- monoclinic Cr3Mn3O8 (C2/m, No. 12), neutral Mn monovacancy (4-fold site), 28-atom cell: r2SCAN (remark: not the ground state) total spin moment ms of the cell 39 μB, largest local spin magnetic moment μ_spin 4.171 μB
- monoclinic K2LiBO3 (C2, No. 5), substitutional Zn on the B site, 1 in 4: r2SCAN+D3(BJ)-ATM total spin moment ms of the cell 1 μB, largest local spin magnetic moment μ_spin 0.282 μB
- stannite Cu2ZnGeS4, substitutional Si on the Zn site, 1 in 4: PBEsol (remark: doubtful) total spin moment ms of the cell 0.323 μB, largest local spin magnetic moment μ_spin 0.026 μB
- monoclinic VSnPt2Se8 (P2/m, No. 10), substitutional Pb on the Sn site, 1 in 4: HSE06 (remark: doubtful: the cells may differ in a second way, such as a distortion that only some of them made, so their differences needn't come from the stated change) total spin moment ms of the cell 4.152 μB, largest local spin magnetic moment μ_spin 1.438 μB
- monoclinic CaCr2Se4 (P2/m, No. 10), substitutional Mn on the Cr site (site 2 of 2), 1 in 8: WC total spin moment ms of the cell 25 μB, largest local spin magnetic moment μ_spin 3.864 μB
- Rb2ScAgF6 (R-3), neutral Sc-on-Ag antisite, 40-atom cell: r2SCAN (remark: doubtful: the moment doesn't fit the electron count, so bands are partly filled on this k-mesh) total spin moment ms of the cell 1.407 μB, largest local spin magnetic moment μ_spin 0.650 μB
- ε-InSe, substitutional Cr on the In site (site 1 of 2), 6.25% Cr: vdW-DF-cx (remark: doubtful: the moment doesn't fit the electron count, so bands are partly filled on this k-mesh) total spin moment ms of the cell 3.109 μB, largest local spin magnetic moment μ_spin 3.225 μB
- cubic CuRh2O4 (Fd-3m, No. 227), substitutional P on the O site, 1 in 16: HSE06 total spin moment ms of the cell 3 μB, largest local spin magnetic moment μ_spin 0.712 μB
- tetragonal La3Si2N3O4 (I-4m2, No. 119), neutral interstitial N, 60-atom cell: r2SCAN total spin moment ms of the cell 1 μB, largest local spin magnetic moment μ_spin 0.217 μB
- trigonal RbInMo2O8 (P-3m1, No. 164), substitutional N on the O site (1-fold site), 1 in 24: PBEsol total spin moment ms of the cell 1 μB, largest local spin magnetic moment μ_spin 0.532 μB
- rhombohedral BiAsSe3 (R3m, No. 160), substitutional Si on the As site, 1 in 7: rVV10 total spin moment ms of the cell 0.981 μB, largest local spin magnetic moment μ_spin 0.205 μB
- InAl5P3Sb3 (P3m1), neutral P vacancy (site 1 of 3), 48-atom cell: PBEsol (remark: doubtful) total spin moment ms of the cell 0.376 μB, largest local spin magnetic moment μ_spin 0.041 μB
- rhombohedral Bi2FeAlO6 (R-3, No. 148), neutral Bi monovacancy, 40-atom cell: PBEsol (remark: not the ground state) total spin moment ms of the cell 17 μB, largest local spin magnetic moment μ_spin 3.594 μB
- pyrite-type SnO2 (Pa-3, No. 205), substitutional Mg on the Sn site, 1 in 16: r2SCAN+rVV10 total spin moment ms of the cell 2 μB, largest local spin magnetic moment μ_spin 0.218 μB
- tetragonal ordered Na0.5Li0.5BaH3 (P4/mmm, No. 123), substitutional Mg on the Na site, 1 in 4: MVS (remark: doubtful) total spin moment ms of the cell 0.326 μB, largest local spin magnetic moment μ_spin 0.008 μB
- In2Ga5P6As (P1), neutral Ga vacancy (site 1 of 5), 42-atom cell: r2SCAN (remark: doubtful: the moment doesn't fit the electron count, so bands are partly filled on this k-mesh) total spin moment ms of the cell 0.502 μB, largest local spin magnetic moment μ_spin 0.155 μB
- orthorhombic Ca2SnO4 (Pbam, No. 55), substitutional Ir on the Sn site, 1 in 4: PBEsol total spin moment ms of the cell 1 μB, largest local spin magnetic moment μ_spin 0.524 μB
- monoclinic Hf3Ge3N8 (C2, No. 5), substitutional Ga on the Ge site (site 1 of 2), 1 in 6: PBEsol total spin moment ms of the cell 0.955 μB, largest local spin magnetic moment μ_spin 0.130 μB
- HfNb2TiO8 (C2), neutral O vacancy (next to 2 Nb and 1 Ti), 36-atom cell: r2SCAN (remark: doubtful) total spin moment ms of the cell 1.912 μB
- tetragonal La2FeAlO6 (I4/m, No. 87), substitutional Ru on the Fe site, 1 in 4: r2SCAN (remark: not the ground state) total spin moment ms of the cell 16 μB, largest local spin magnetic moment μ_spin 4.021 μB
- tetragonal Ba2F2BrI (P4mm, No. 99), substitutional S on the Br site, 1 in 4: N12 total spin moment ms of the cell 1.001 μB
- low-cristobalite AlPO4 (C2221), Zn substituting for Al, 1 in 4: PBEsol total spin moment ms of the cell 1 μB, largest local spin magnetic moment μ_spin 0.117 μB
- rhombohedral Na2PbMnBr6 (R3, No. 146), neutral antisite Pb on the Br sublattice (site 2 of 2), 30-atom cell: r2SCAN total spin moment ms of the cell 16 μB, largest local spin magnetic moment μ_spin 4.599 μB
- triclinic CdZn5S2Se4 (P1, No. 1), substitutional As on the Se site (site 2 of 4), 1 in 8: DD-RSH-CAM (remark: doubtful) total spin moment ms of the cell 0.000 μB, largest local spin magnetic moment μ_spin 0.000 μB